DFT results

Crystal & Symmetry & System & Method & Remark & Result \\
\hline
IrPTe & Pmn2$_1$, No. 31 & - & PET-MAD-S 1.6+D3(BJ) (machine-learned potential) & - & formation energy -0.57 eV/atom \\
Nb$_4$V$_2$Mo$_3$ & P$\bar{3}$m1, No. 164 & - & PBEsol & without LO-TO splitting & maximum zone-center phonon frequency (no LO-TO splitting) 262 1/cm \\
CaAuZn2 & Cmcm & (001) surface, 10.2 Å film & r²SCAN+SOC & - & surface energy σ 0.99 J/m2 \\
In2Ga3P4As & Imm2 & (100) surface, 8.0 Å film & PBEsol & - & ionization potential 5.12 eV \\
KSr2RuO5 & Immm & (100) surface, 7.7 Å film & HISS & not the ground state & calculated E$_{gap}$ 3.07 eV \\
Ir$_2$CoZn & R3m, No. 160 & (11$\bar{2}$0) surface, 6.7 Å thick film & PBEsol & - & magnetic moment 0.55 Bohr magnetons per atom \\
ordered Si$_{1.5}$Ge$_{0.5}$C & Pmn2$_1$, No. 31 & (100) surface, 9.3 Å thick film & LDA & - & calculated E$_{gap}$ 0.20 eV \\
BaZnP & C2/m, No. 12 & - & PET-MAD-S 1.6 (machine-learned potential) & - & formation energy -0.88 eV/atom \\
TiCo$_4$Al$_5$ & P4/mmm, No. 123 & Ti$_{Co}$ (q = 0) (site 2 of 2), supercell of 40 atoms & rVV10 & - & D(E) averaged from about 0.4 eV below to about 0.4 eV above E$_F$ 0.630 states/eV per atom \\
YB & Cmcm & neutral H interstitial, 36-atom cell & r²SCAN & - & D(E) averaged from about 0.4 eV below to about 0.4 eV above E$_F$ 0.606 states/eV per atom \\
CaBiS2Br & C2/m & (110) surface, 7.7 Å film & PBEsol & - & calculated E$_{gap}$ 2.08 eV \\
PtBi$_2$ & P$\bar{3}$m1, No. 164 & - & PBEsol & - & unit-cell edge length a 4.070 angstrom; c-axis lattice parameter 5.519 angstrom \\
Nb$_2$CrMn & P4/mmm, No. 123 & Cr$_{Nb}$ (q = 0), pure-element reservoirs, 32-atom supercell & vdW-DF-cx & doubtful: it includes the strain energy of another functional's geometry & E$_{form}$ 0.80 eV \\
Sc$_3$Se & I$\bar{4}$, No. 82 & (100) surface, 11.0 Å thick film & HISS & doubtful: it includes the strain energy of another functional's geometry & surface energy σ 1.10 J/m2 \\
Sr$_2$RuCoO$_6$ & C2/m, No. 12 & V$_{Co}$ (q = 0), pure-element reservoirs, 40-atom supercell & WC & doubtful: it includes the strain energy of another functional's geometry & E$_{form}$ 3.23 eV \\
Ru$_7$Ir$_3$ & P$\bar{6}$m2, No. 187 & - & PET-MAD-S 1.6 (machine-learned potential) & - & isotropic shear modulus μ (Hill approximation) 149.3 GPa; E$_{VRH}$ 377.2 GPa; elastic stiffness constant C$_{11}$ 483.9 GPa; elastic stiffness constant C$_{12}$ 151.9 GPa; elastic stiffness constant C$_{13}$ 143.5 GPa; elastic stiffness constant C$_{33}$ 542.8 GPa \\
Ta$_2$Fe$_3$Ga & P6$_3$/mmc, No. 194 & (10$\bar{1}$0) surface, 12.5 Å thick film & HSEsol & - & calculated E$_{gap}$ 0.00 eV \\
cubic BaMoO$_3$ & - & Sn$_{Mo}$, 1 out of 8 & PET-MAD-S 1.6 (machine-learned potential) & - & substitutional energy 1.75 eV \\
BaIrNiAs2 & I-4m2 & neutral Ni interstitial, 25-atom cell, from the pure elements & OFR2 & doubtful: it includes the strain energy of another functional's geometry & E$_{form}$ 0.80 eV \\
Cu2CdSiS2Te2 & Fmm2 & Bi substituting for Te, 1 in 8 & r²SCAN & - & unit-cell edge length a 8.100 angstrom; cell parameter along the b axis 8.304 angstrom; c-axis lattice parameter 11.14 angstrom; mean distance between the dopant and its 4 nearest neighbours 2.665 angstrom; ΔV$_{atom}$/V$_{atom}$ 0.559 % \\
FeNbO$_4$ & C2/m, No. 12 & N$_{O}$ (site 2 of 4), 1 out of 24 & HSE06 & not the ground state & substitutional energy 5.27 eV \\
Ir$_4$Rh & R$\bar{3}$m, No. 166 & V$_{Ir}$ (q = 0) (next to 9 Ir and 3 Rh), supercell of 35 atoms & r²SCAN & - & D(E) averaged from about 0.4 eV below to about 0.4 eV above E$_F$ 0.990 states/eV per atom \\
RbNa$_2$SbO$_4$ & I$\bar{4}$2m, No. 121 & (100) surface, 5.9 Å thick film & MS-PBEl & - & CBM depth below vacuum 2.45 eV \\
PtTe$_5$ & Cmmm, No. 65 & - & r²SCAN+SOC & doubtful: it includes the strain energy of another functional's geometry & formation energy -0.12 eV/atom \\
RbGaSbH & P3m1, No. 156 & Te$_{Sb}$, 1 out of 9 & HSE06 & - & calculated largest E$_g$ near the Fermi energy 1.157 eV; calculated HOMO-LUMO gap 0.000 eV \\
BaLaTi$_2$O$_6$ & P4/mmm, No. 123 & V$_{O}$ (q = 0) (site 2 of 3), supercell of 30 atoms & PBEsol+DMFT & - & largest long-lived d-shell local moment in the paramagnetic state 0.279 Bohr magnetons; max. d-shell μ$_{inst}$ 1.300 Bohr magnetons \\
Ge$_2$ZrF$_8$ & C2/m, No. 12 & - & rVV10 & doubtful & electron effective mass 1.32 m0 \\
Zr2PtGe2 & P4/mbm & (100) surface, 9.8 Å film & HISS & - & calculated E$_{gap}$ 0.00 eV \\
SrLa$_3$Rh$_8$ & R3m, No. 160 & Sr$_{La}$ (q = 0) (next to 1 La, 12 Rh and 3 Sr), supercell of 36 atoms & HSE06 & - & D(E) averaged from about 0.4 eV below to about 0.4 eV above E$_F$ 0.502 states/eV per atom \\
ScAl$_2$P$_3$ & P$\bar{6}$m2, No. 187 & - & LDA & - & D(E) averaged from about 0.4 eV below to about 0.4 eV above E$_F$ 0.253 states/eV per atom \\
Nb8CN3 & P-3m1 & P substituting for N (site 2 of 2), 1 in 12 & PBEsol+DMFT & - & largest long-lived d-shell local moment in the paramagnetic state 0.087 Bohr magnetons; max. d-shell μ$_{inst}$ 1.699 Bohr magnetons \\
CaMgGe & P4/nmm, No. 129 & As$_{Ge}$, 1 out of 8 & r²SCAN & doubtful: the moment doesn't fit the electron count, so bands are partly filled on this k-mesh & total spin magnetic moment of the cell 0.738 Bohr magnetons; maximum site-projected spin moment 0.043 Bohr magnetons \\